An isolated sheet of Pd1 Se4 Sn1 was studied in rev-vdW-DF2, where its electron affinity (EA) equals 5.1 eV. The (001) face of EuH2 (europium(II) hydride) (No. 62) (slab thickness = 3.5 Å) was studied in r²SCAN, where its electron affinity (EA) equals 2.1 eV. Within r2SCAN+D4, ordered In0.5Al0.5S(100) (No. 140) (slab thickness = 3.9 Å) is found to have an electron affinity (EA) of 5.0 eV. Se1 Te2 Zn3(10-10) (No. 186) (slab thickness = 10.9 Å) was studied in r²SCAN, where its electron affinity (EA) equals 3.6 eV. Within PBEsol, the (001) face of LiO2 (lithium superoxide) (No. 61) (slab thickness = 11.0 Å) is found to have an electron affinity (EA) of 4.4 eV. Within vdW-DF-cx, an isolated sheet of Cl2 O2 Pb2 Zn1 (No. 12) (1L nanosheet) is found to have an electron affinity (EA) of 2.4 eV. An isolated sheet of ordered WSe0.5Te1.5 (No. 8) (1L nanosheet) was studied in HSEsol (remark: doubtful), where its electron affinity (EA) equals 3.4 eV. Within TASK, Ag1 As1 O3(110) (No. 12) (slab thickness = 16.3 Å) is found to have an electron affinity (EA) of 4.4 eV. The (11-20) surface of Ca2AgAuAs2 (P-6m2) (8.8 Å film) was studied in rev-vdW-DF2, where its electron affinity (EA) equals 3.9 eV. Cl1 F2 Na1(10-10) (No. 166) (slab thickness = 5.4 Å) was studied in PBEsol, where its electron affinity (EA) equals 4.4 eV. ordered Sn0.25Ge0.75(001) (No. 63) (H-passivated thin film, t = 4.2 Å) was studied in vdW-DF3-opt1, where its electron affinity (EA) equals 3.5 eV. Within r²SCAN, the (010) surface of Al5P2As2Sb (Cm) (8.0 Å film) is found to have an electron affinity (EA) of 4.2 eV. Within HSE06+D3, a sheet of HfZrS3Te (Pm) (2 layers) is found to have an electron affinity (EA) of 4.9 eV. As4 Ga1 In4 Sb1(100) (No. 119) (slab thickness = 4.3 Å) was studied in PBEsol, where its electron affinity (EA) equals 4.1 eV. The (001) face of CaTiF6 (calcium hexafluorotitanate) (No. 225) (slab thickness = 12.3 Å) was studied in HSE06, where its electron affinity (EA) equals 4.1 eV. A sheet of Pd2Se3 (Cmcm) (3 layers) was studied in HSEsol, where its electron affinity (EA) equals 4.4 eV. An isolated sheet of Mo1 S3 Se1 W1 (No. 12) (3-layer slab) was studied in r2SCAN+D3(BJ) (remark: doubtful), where its electron affinity (EA) equals 4.0 eV. Within optPBE-vdW, C4 Si1 Ti1 W2(11-20) (No. 156) (slab thickness = 8.0 Å) is found to have an electron affinity (EA) of 4.6 eV. cation-ordered orthorhombic zinc titanium nitride(010) (slab thickness = 13.0 Å) was studied in PBEsol, where its electron affinity (EA) equals 2.7 eV. Al1 As1 In1 Sb1(110) (No. 31) (slab thickness = 3.7 Å) was studied in optB86b-vdW, where its electron affinity (EA) equals 3.8 eV. A sheet of ScSbSeTe2 was studied in PBEsol, where its electron affinity (EA) equals 4.3 eV. ordered Cd0.2Hg0.8Te(100) (No. 44) (slab thickness = 9.2 Å) was studied in HISS (remark: doubtful: the cells may differ in a second way, such as a distortion that only some of them made, so their differences needn't come from the stated change), where its electron affinity (EA) equals 4.0 eV. Within PBEsol+D3, ordered HgSe0.2Te0.8(010) (No. 8) (slab thickness = 6.8 Å) is found to have an electron affinity (EA) of 4.0 eV. Within MS0, an isolated sheet of ordered GaTe0.5Se0.5 (No. 12) (2-layer slab) is found to have an electron affinity (EA) of 3.9 eV.